cubic WSe₃ in Pm3̄m by vdW-DF-cx => volume 29.6 Å³/atom
monoclinic FeCrV₄Nb₆ in C2/m by HSE06 hybrid DFT => volume 15.1 Å³/atom